r²SCAN on r²SCAN+rVV10 geometries gives a C atom (bonded to H and 2 C, and to Mo of the surface; one of 2 alike) of intact adsorbed CoCp2 on bare Mo(110) slab (coverage 0.89 per nm²) (remark: partly dissociated, with a bond stretched by over 18%) a Bader effective charge of carbon in the ground state of -0.27 e, a Bader charge on core-ionised C, counting the hole's positive charge of -1.15 e, a Bader electron gain ΔN of the adsorbate in response to core ionization (overestimates the transferred charge) of 0.87 and a CLS_max − CLS_min for C 1s over like atoms (initial state) of 0.10 eV.
r²SCAN+rVV10 on r²SCAN geometries predicts that an extra Fe atom in amorphous Si3N4 (charge +2, Fermi level at mid-gap, mean over cells' lowest sites) (remark: not checked against measurements; a learned potential made the glass; the guest binds to a flaw of the glass in some cells) has a solution energy with bulk iron as the reference state of 1.93 eV and a solution energy relative to an isolated Fe atom of -2.96 eV.
r²SCAN+rVV10//rev-vdW-DF2 predicts that the reaction SiCl2I2* → SiCl2I* + I* on Co/Si-terminated CoSi2(110) (remark: the same calculation in rev-vdW-DF2 missed its lab check) has an activation energy from the adsorbed reactant of 0.37 eV and a transition-state level on the energy profile, with the gas-phase reactant as zero of -0.70 eV.
r²SCAN on HSE06 geometries predicts that Hf on Al's site next to Si on Al's site in alpha-Al2O3 (R-3c) (charge -1, spin 1/2, about C3 symmetry, nucleus: Al with 6 O at 1.84 to 1.99 Å, 3.23 Å from the atom with the most spin, mean of 3 alike) (remark: this charge is never the stable one) has a ²⁷Al C_Q of -3.27 MHz and an atomic spin population (Voronoi partitioning) of -0.001 electrons.
HSE06 + transition-state theory with r²SCAN prefactors predicts that F_i defect in amorphous In-Ga oxide, cation ratio In:Ga = 3:1 (mean over sites) (remark: a learned potential made the glass; not checked against measurements; a lower hop is often missed; one hop doesn't show how mobile it is) has a log10 Γ for the lowest-barrier hop of F to another site, Γ in s⁻¹, q = -1, 100 °C of 0.1, a log10 Γ for the lowest-barrier hop of F to another site, Γ in s⁻¹, q = -1, 250 °C of 3.7 and a log10 Γ for the lowest-barrier hop of F to another site, Γ in s⁻¹, q = -1, 400 °C of 5.7.
harmonic transition-state theory on rev-vdW-DF2 predicts that the reaction Al(CH3)BrCl* → Al(CH3)Br* + Cl* on Al-terminated D023-ZrAl3(110) (remark: this method missed its lab check on barriers) has a log₁₀ of the forward rate constant k_f (s⁻¹) at 200 °C of 11.1, a log₁₀ of the forward rate constant k_f (s⁻¹) at 300 °C of 11.3, a log₁₀ of the forward rate constant k_f (s⁻¹) at 400 °C of 11.5, a base-10 logarithm of the per-site reverse rate constant in s⁻¹ at 300 °C and unit coverages of 11.0 and a log10 of the reactive sticking probability at 300 °C of 0.0.
HSE06//r²SCAN+rVV10 gives the reaction O(surface) + Cl2(g) → 2 Cl(surface) + 1/2 O2(g) on bare m-ZrO2(001) in a rearranged geometry after 1:2 exchange of oxygen for chlorine at 5.6 O sites/nm² (1.07 nm² cell) (remark: not checked against measurements; a rebuilt layer, which a real surface needn't reach) a ΔE_r averaged over coverage from 0 to this value of -0.49 eV.
rev-vdW-DF2 gives the band of the bend of GeH bonded to Ge and two Si (2 modes per cell) at the reacting site after the step Si-H* + MoO2Cl2 → Si-MoO2Cl* + HCl on Si0.5Ge0.5(100)-(2×1), with one H on each dimer atom (1.2 nm² cell) (remark: not checked against measurements; one random arrangement of the alloy; the product may have lower forms) an IR intensity per cell from the dynamic dipole normal to the surface of 0.4 km/mol.
ωB97M-V/SMD//B3LYP-D4 gives Si–O bond cleavage in Si(OSiH3)(OH)F-OSiH3 (a cluster model of SiO2) by H2PO4⁻ in aqueous solution (3 further explicit waters, etchant at 1 mol/L, associative path) (remark: this method missed its lab check) a Δ‡G at 25 °C (greatest increase from the reactants or any preceding local minimum) of 39.8 kJ/mol, a log₁₀(k_TST/s⁻¹) per bond (25 °C, [etchant] = 1 M) of 5.8 and a dilute-limit log k at 25 °C (k = second-order Eyring rate constant per bond in M⁻¹ s⁻¹) of 6.1.
RPBE//r²SCAN+rVV10 predicts that the removal of one surface atom as Pd(g) on Cl-adsorbed Pd(111) (θ = 11.4 Cl/nm², initially adsorbate-free surface) (0.79 nm² cell) (remark: not checked against measurements; a rebuilt layer, which a real surface needn't reach; an upper bound; its electronic state is in doubt; r2SCAN+rVV10's magnetism here may be an artefact) has a removal energy at the easiest site found, with any ligands taken from the surface of 2.96 eV.
hybrid DFT (HSE06) predicts that P on Si's site next to Sn on Si's site in α-quartz SiO2 (P3221) (net spin 1 μB at charge 0 and 0 μB at charge -1, in a metastable form at charge -1) has a transition level ε(0/-1) measured from the VBM of 5.28 eV and a transition level ε(0/-1) measured down from the CBM of 2.55 eV.
hybrid DFT (HSE06) predicts that B on N's site in BN (F-43m) (charge 0, spin 1, about Cs symmetry, nucleus: B with 3 N at 1.53 to 1.55 Å and 1 B at 1.73 Å, 1.73 Å from the atom with the most spin, mean of 2 alike) (remark: the ground state is unsure; in a test radical the isotropic part was over 25% off the all-electron value) has a ¹¹B Fermi contact term A_iso of 48.0 MHz and a ¹¹B anisotropic hyperfine constant b (A∥ = a + 2b) of 13.7 MHz.